the reaction CH2C(C)O* → CH2CO* + C* on Ru(10-15) | rev-vdW-DF2 (remark: not checked against measurements) | surface reaction energy ΔE, each adsorbate in its own cell: 0.56 eV
an isolated pair of neutral Ne atoms, lowest electronic state found, classical scattering by the repulsive part of the potential, Ne striking Ne at rest, by laboratory energy | scalar-relativistic r2SCAN (remark: this method missed its lab check on noble gases' repulsion below 80 eV) | nuclear stopping power per unit atomic number density at 200 eV: 205 eV Å² | nuclear stopping power per unit atomic number density at 600 eV: 287 eV Å² | nuclear stopping power per unit atomic number density at 2000 eV: 412 eV Å² | nuclear stopping power per unit atomic number density at 6000 eV: 475 eV Å²
Pt (Fm-3m), La_Pt at the ISF on the (111) plane | r²SCAN (remark: this method missed its lab check) | change in fault energy per 1% of sites, estimated for a dilute random solid solution: -31.5 mJ/m²
amorphous mixed oxide of indium, gallium and zinc in the atomic proportions 2:1:1, O atom (bonded to 1 In and 2 Ga; 2.74 Å from the defect) at an O vacancy holding one H (charge +1; as H on metal; the missing O was bonded to 3 In and 1 Ga; nearest metals In at 2.0 Å, Ga at 2.0 Å, In at 2.7 Å, In at 3.3 Å and Ga at 3.6 Å) | r²SCAN (remark: such values missed their lab check; a learned potential made the glass) | electric quadrupole coupling constant C_Q of the O-17 nucleus: 4.97 MHz | electric-field-gradient (EFG) asymmetry η: 0.25
methylated amorphous SiO2 (a model of SiOCH), with 2.8 Si-CH3 and 1.4 OH per nm², reaction O-[C4H12NSi]* + Ru(acac)3 → O-Ru(acac)2* + [C4H12NSi]acac (Ru(acac)3 = tris(acetylacetonato)ruthenium) at a full inhibitor layer of bis(dimethylamino)dimethylsilane (bound by SiMe2(NMe2)2 + H* → SiC4H12N* + C2H7N; 0.7 per nm²), 1.45 nm² cell | optB88-vdW//r2SCAN+rVV10 (remark: not checked against measurements; a higher saddle may lie on the way; crowded by its periodic images; one patch of a glass that a learned potential made; the slab may have a lower form) | reaction barrier from the adsorbed state: 3.64 eV
TMA on the clean Ag(111) surface, molecular adsorption, coverage 0.87 nm⁻² | r2SCAN+rVV10 (remark: this method missed its lab check; counts from the monomer, though the vapour can be largely dimers) | adsorption energy (negative if bound): -0.91 eV
atomic Br adsorbed on N-terminated ε-TaN(10-11) | rev-vdW-DF2 (remark: this method missed its lab check) | adsorption energy E_ads (negative = bound): -4.30 eV | formation energy ΔEf with respect to gaseous HBr and H2: -2.61 eV
MoO2Cl2 adsorbed on bare anatase TiO2(101), coverage 0.86 per nm², intact | r2SCAN+rVV10 (remark: partly dissociated, with a bond stretched by over 18%) | net Bader charge of the adsorbate: -0.12 e | shift in the local vacuum level above the surface upon adsorption: 0.55 eV
bare Mo(110), ordered monolayer of the thiol C11H24S (R-SH → RS* + ½ H2, R = undecyl), 4.77 molecules per nm², 1 per cell | BEEF-vdW on rev-vdW-DF2 geometries (remark: this kind of calculation missed its lab check; such changes were mostly too negative) | coating-induced work function change: -1.96 eV
the gas-phase dissociative ionization e⁻ + SbClBr2 → SbBr2 + Cl⁺ + 2 e⁻ | r2SCAN-D4//ωB97X-D3(BJ) (remark: not checked against measurements) | thermodynamic threshold (T = 0 K): 16.34 eV
Ge(GeH3)(SiH3)(OH)-GeH3 + HF reaction in water (Ge-Ge cleavage, SiGe cluster model), 3 additional explicit water molecules, 1 M etchant, direct pathway without adduct formation | ωB97M-V/C-PCM//B3LYP-D4 (remark: this method missed its lab check; ωB97M-V's barriers for Ge and SiGe are far above those from measured etch rates) | largest free energy barrier at 25 °C measured from the reactants or any preceding minimum: 141.3 kJ/mol | lg(k/s⁻¹) per bond from Eyring theory at 25 °C and c(etchant) = 1 mol/L: -12.0
perovskite (SrTiO3)_8 cell with La occupying 1 and Li occupying 1 of the Sr positions, lowest arrangement found, stress-free, space group Amm2 | r2SCAN+rVV10 (remark: not checked against measurements) | avg. bond distance for Sr: 2.714 Å | smallest nearest-neighbor distance around Sr: 2.473 Å | Sr effective coordination number: 11.0 | maximum Sr displacement from the ideal position: 0.14 Å | avg. bond distance for Li: 2.195 Å | smallest nearest-neighbor distance around Li: 2.164 Å